Calculated properties

Calculations on the etch step (*Si)SiH3 → *SiH + SiH2(g) (SiH2 leaving; once the site has reacted with 2 H2) on silicon (100) surface in the 2×1 reconstruction with one hydrogen atom at each end of every dimer (supercell cross-section 1.18 nm²) with r2SCAN+rVV10 (remark: may include the relief of strain in an etched pit) yield an outward surface dipole change per cell from before to after the step, with any gas-phase product removed of 0.02 e Å.

With r2SCAN+rVV10, we obtain for the etch step (*O)2SiCl2 + HF(g) → (*O)SiCl2F + *OH (HF breaking the Si-O back bond; once the site has reacted with 1 HCl) on OH-terminated amorphous SiO2 (4.1 OH nm⁻²) (at the silicon atom that originally has 1.60 and 1.61 Å Si-O bonds and 2.02 and 2.04 Å Si-Cl bonds, losing the 1.61 Å bond, 1.45 nm² per cell) (remark: one patch of a glass that a learned potential made; one site of one small amorphous model; the surface is metastable, as it has a lower form) a Δμ_⊥ per cell (initial surface → adsorbed products, outward positive) of 0.13 e Å.

Calculations on the etch step (*Ge)(*GeH)2GeF + HF(g) + NH3(g) → (*Ge)(*GeH)GeF2 + *GeH2 + NH3(g) (HF breaking the Ge-Ge chain bond, with NH3 as the proton's relay) on Ge(110), with one H on each top Ge atom (1.36 nm² cell) with r2SCAN+rVV10 yield a Δμ_⊥ per cell (initial surface → TS, outward positive) of 0.17 e Å, a Hirshfeld atomic charge q(F) of the reacting atom at the TS of -0.27 e, a Hirshfeld atomic charge q(N) of the reacting atom at the TS of -0.19 e and an outward surface dipole change per cell from before to after the step, with any gas-phase product removed of -0.08 e Å.

With r2SCAN+rVV10, we obtain for the etch step (*N)2(*NH)Si(CH3) + HF(g) → (*N)2SiF(CH3)···*NH2 (HF adding across the Si-N back bond (to *NH)) on (0001) surface of β-Si3N4 terminated by NH2 (6.0 nm⁻²) and NH (6.0 nm⁻²) (supercell cross-section 1.50 nm²) a Δμ_⊥ per cell (initial surface → adsorbed products, outward positive) of -0.12 e Å.